DFT results

1. monoclinic Nb4CN3 in Cm: MACE-MPA-0 (machine-learned potential) arithmetic mean of the Voigt and Reuss shear moduli 137.0 GPa, Young's modulus (Voigt–Reuss–Hill average) 364.1 GPa, largest normal-mode wavenumber at the simulation cell's Brillouin-zone center 580.0 cm^-1, total-energy difference E − E(ordered Cmm2) -0.142 meV per atom, isotropic Poisson ratio (VRH) 0.329, longitudinal sound velocity vl (polycrystalline) 8.206 km/s